Simulation summary

When O interstitial in amorphous InGaZnO₄ (site forming a peroxide in charge state 0, one O bonded to Ga (1.88 Å) and Zn (2.07 Å), the other to two Zn (2.00 and 2.22 Å), Fermi level at the CBM, relative to ½O₂) is calculated with hybrid DFT (HSE06) (remark: a learned potential made the glass; not checked against measurements, and a related check on crystals missed; one site in one model), the formation energy of the defect in the 0 charge state is 1.17 eV.
When ring-C6 adsorbed on Rh(211) (ring-C6: a ring of bare carbon atoms) is calculated with optB88-vdW//rev-vdW-DF2 (remark: the same calculation in rev-vdW-DF2 missed its lab check), the formation energy referenced to gas-phase CH₄ and H₂ is 10.41 eV.
When CH₃CH₂C(O)CHCHCHC adsorbed on the Ru (0001) facet is calculated with r2SCAN+rVV10//rev-vdW-DF2 (remark: the same calculation in rev-vdW-DF2 missed its lab check), the E_f [CH₄(g)/H₂O(g)/H₂(g) reference] is 5.60 eV.
We ran RPBE//rev-vdW-DF2 on CH3CH2O adsorbed on Mo(110) precovered with 2.7 CH2CHCH2 per nm² (1.12 nm² cell) (remark: the same calculation in rev-vdW-DF2 missed its lab check on clean surfaces) and found that its E_f [CH₄(g)/H₂O(g)/H₂(g) reference] is 1.40 eV and its adsorption energy difference from the bare surface (positive if weaker) is 0.44 eV.
We ran optB88-vdW//rev-vdW-DF2 on CH₃CHC(O)CHCCC adsorbed on the Ir (211) facet (remark: the same calculation in rev-vdW-DF2 missed its lab check) and found that its E_f [CH₄(g)/H₂O(g)/H₂(g) reference] is 7.00 eV.
We ran DFT (r2SCAN) on oxygen vacancy (V_O) close to the interface between amorphous Al₂O₃ and amorphous SiO₂ (at a depth of 1.4 Å in amorphous SiO₂ from interface 2, with 1 Al and 1 Si nearest neighbors, EF = E_VBM of a-Al₂O₃, relative to molecular O₂) (remark: one site in one model; not converged with the cell's size; not checked against measurements) and found that its formation energy, charge state +1 is 3.84 eV and its formation energy, charge state 0 is 5.57 eV.
When the SiH adsorbate on a Mo/Si-terminated (110) slab of tetragonal MoSi₂ is calculated with RPBE//rev-vdW-DF2 (remark: the same calculation in rev-vdW-DF2 missed its lab check), the formation energy referenced to gas-phase SiH₄ and H₂ is -0.41 eV.
We ran optB88-vdW//rev-vdW-DF2 on Ti(cyclo[CCHCHCHCHCH]) adsorbed on Si-terminated C49-TiSi2(021) (axes a < c < b) (remark: the same calculation in rev-vdW-DF2 missed its lab check) and found that its reaction energy of formation from solid titanium, gaseous CH₄ and gaseous H₂ is 4.51 eV.
When atomic H adsorbed on Ni-terminated δ-Ni2Si(100) (axes b < a < c) precovered with 1.9 (EtCp) per nm² (1.57 nm² cell) is calculated with rev-vdW-DF2 (remark: this method missed its lab check on clean surfaces), the formation energy referenced to gas-phase H₂ is -0.14 eV.